Simulation summary

formula & symmetry & case & method & remark & result & observed \\
\hline
potassium sodium titanium oxide (KNaTiO$_3$) & No. 63 & - & HSE06 hybrid DFT & - & theoretical band gap 5.41 eV & - \\
indium gallium telluride (InGaTe$_3$) & No. 9 & - & an optimally tuned hybrid (PBE-based) & - & tuned share of exact exchange at short range 30.7 %; spread of the Wannier function that it's tuned on 3.20 Å² & - \\
tetragonal molybdenum disilicide(001) slab & - & - & r2SCAN meta-GGA & - & work function 4.58 eV & MoSi2 (I4/mmm): work function = 4.73 eV \\
strontium scandium oxide (SrSc$_2$O) & No. 166 & - & r2SCAN meta-GGA & - & energy of the cheapest swap of two unlike atoms 0.27 eV & - \\
Mn-Co-Ga compound Mn$_5$Co$_6$Ga & No. 71 & - & r2SCAN meta-GGA & - & volume 11.4 Å³/atom & - \\
Zn$_5$Te$_4$S(010) slab & No. 44 & - & r²SCAN+rVV10 & - & surface energy 0.43 J/m2 & - \\
TiFe2Co5 & Pbam & - & r2SCAN meta-GGA & - & shear modulus 79 GPa; Young's modulus 207 GPa & - \\
MnPt7 & Fm-3m & - & r2SCAN meta-GGA & - & volume 15.2 Å³/atom & - \\
Ac-Mg-Au-In compound Ac$_3$Mg$_2$Au$_3$In & No. 38 & - & r2SCAN meta-GGA & - & formation energy -0.74 eV/atom & - \\
orthorhombic calcium metagermanate perovskite & - & - & r2SCAN meta-GGA & - & density 5.15 g/cm³; energy above competing phases 65 meV/atom; cohesive energy 5.37 eV/atom & density = 5.17 g/cm³ (perovskite) \\
Mg$_4$Ga$_8$Sn$_4$AsN$_{15}$ & No. 8 & - & r²SCANh & - & volume 13.1 Å³/atom & - \\
magnesium zinc arsenide (Mg$_2$ZnAs$_2$) & No. 156 & - & HSE06 hybrid DFT & - & volume 20.1 Å³/atom & - \\
titanium gallium carbide (Ti$_6$Ga$_2$C) & No. 164 & - & r2SCAN meta-GGA & - & mean surface energy of the equilibrium shape 1.92 J/m²; share of the equilibrium shape on its main form of face 34 %; flatness of the equilibrium shape 1; elongation of the equilibrium shape 1.08; sphericity of the equilibrium shape 0.94; formation energy of a 5 nm particle -0.301 eV per atom & - \\
Ta-Ir compound Ta$_2$Ir & No. 136 & - & r2SCAN meta-GGA & - & bulk modulus 274 GPa & - \\
barium gallium arsenide (BaGa$_2$As$_2$) & No. 14 & - & r²SCAN+rVV10 & - & density 5.56 g/cm³; energy above competing phases -31 meV/atom; cohesive energy 3.69 eV/atom & BaGa2As2 (phase not stated): density = 5.53 g/cm³ (200 K, calculated from X-ray cell) \\
Ti-Ga-Al compound Ti$_2$GaAl & No. 123 & - & r2SCAN meta-GGA & - & formation energy -0.49 eV/atom & - \\
yttrium heptatantalate & No. 188 & - & HSE06 hybrid DFT & - & net magnetic moment 0.00 μB/atom & - \\
barium zinc arsenide (Ba$_2$ZnAs$_2$) & No. 72 & - & r²SCAN+rVV10 & - & elongation of the equilibrium shape 1.09; flatness of the equilibrium shape 1.23; share of the equilibrium shape on its main form of face 29 %; mean surface energy of the equilibrium shape 0.60 J/m²; formation energy of a 5 nm particle -1.023 eV per atom; sphericity of the equilibrium shape 0.91 & - \\
calcium rhodium silicide (Ca$_2$Rh$_3$Si$_5$) & No. 15 & - & r2SCAN meta-GGA & - & volume 16.4 Å³/atom & - \\
Ag$_2$CdSiTe$_2$Se$_2$ & No. 5 & Na interstitial & a hydrogen-like model (on r²SCAN+rVV10's band mass) & a hydrogen-like estimate & defect's donor level, below the conduction-band bottom 0.01 eV; defect's deepest level, from the nearer band edge 0.01 eV & - \\
platinum germanide (Pt$_5$Ge$_2$) & No. 15 & - & r2SCAN meta-GGA & - & formation energy -0.37 eV/atom & - \\
manganese niobium sulfide (MnNb$_4$S$_8$) & No. 194 & - & r2SCAN meta-GGA & - & shear modulus 49 GPa; Young's modulus 117 GPa & - \\
galena (lead sulphide) & No. 225 & - & r²SCAN+rVV10 & - & formation energy -0.67 eV/atom & formation enthalpy = -100.4 kJ/mol (298 K) \\
AgNb$_8$Mo$_3$O$_{30}$(O$_2$) & No. 1 & - & r2SCAN meta-GGA & - & theoretical band gap 0.90 eV & - \\